Calculated properties

Calculations on antifluorite Be₂Si with HISS yield a calculated energy gap of 0.00 eV.
With rSCAN, we obtain for AlV [Pmma, No. 51] an average DOS within approximately ±0.2 eV of the Fermi level of 0.831 states/eV per atom and a mean Fermi speed of 2.469 10⁵ m/s.
With r²SCAN, we obtain for baddeleyite-type lutetium oxyfluoride an average ε_∞ of 3.141 and an orientationally averaged refractive index in the long-wavelength limit of 1.772.
Calculations on CaK₂S₄Sn₂ [C2/m, No. 12] (biaxially strained by +3.6% in the (100) plane, cell otherwise fixed) with r2SCAN0+SOC yield a calculated lowest direct band-gap energy E_dir of 2.376 eV.